Simulation summary

IrRh<sub>2</sub>Te<sub>3</sub>S<sub>6</sub> [C2/m, monoclinic] was studied in DFT (PBEsol), where its bulk modulus equals 80 GPa.
Y<sub>2</sub>Cu<sub>2</sub>GeSn [P-6m2, hexagonal] was studied in SevenNet-l3i5 (machine-learned potential), where its bulk modulus equals 79 GPa.
Within DFT (PBEsol), ScPtZn [P-62m] is found to have a bulk modulus of 129 GPa.
Within DFT (PBEsol), Ti3ZnAl2 [P4/mmm] is found to have a bulk modulus of 121 GPa.
Within PET-OMAD-S (machine-learned potential), β-strontium cyanamide [R-3m, rhombohedral] is found to have a bulk modulus of 60 GPa.
Within SevenNet-0 (machine-learned potential), BaZn<sub>2</sub>GaSn [I4mm, tetragonal] (remark: doubtful: it relaxed to a cell whose proportions differ from the given one's by over 8%) is found to have a bulk modulus of 37 GPa.
Sr<sub>2</sub>MnO<sub>3</sub> [Immm, orthorhombic] was studied in hybrid DFT (HSE06), where its bulk modulus equals 97 GPa.
Within DFT (PBEsol), HfZrMo<sub>2</sub>N<sub>4</sub> [P2/m, monoclinic] is found to have a bulk modulus of 310 GPa.